Simulation summary

Task: estimate the HSE06 result for tetragonal Bi2Ba4O(100) (No. 107) (5.2 Å film) (remark: doubtful: the cells may differ in a second way, such as a distortion that only some of them made, so their differences needn't come from the stated change).
Answer: computed minimum direct band gap 0.946 eV

Q: What does LDA give for a film with its surfaces parallel to the (110) planes of MgCaSrP2 (about 8 Å thick (on the ordered crystal's own axes), with Cd for the outermost Ca)?
A: The computed minimum direct band gap is 0.833 eV.

Task: estimate the HSE06 result for monoclinic RuPS(001) (No. 14) (10.8 Å film).
Answer: computed minimum direct band gap 1.072 eV

Task: estimate the optB88-vdW result for ZrSn4S2Se8 (Cm).
Answer: computed minimum direct band gap 0.506 eV

Task: estimate the LDA result for tetragonal NbNaK2Se4(001) (No. 121) (10.9 Å film).
Answer: computed minimum direct band gap 1.377 eV

Q: What does r²SCAN+rVV10 give for a two-dimensional crystal of triclinic InSrBF6 (No. 1) (1 layer)?
A: The computed minimum direct band gap is 3.628 eV.

Q: What does rVV10 give for tetragonal SiSe2 (No. 115)?
A: The computed minimum direct band gap is 0.608 eV.

Task: estimate the r²SCAN-L result for trigonal CdCa2O3 (No. 164).
Answer: computed minimum direct band gap 2.909 eV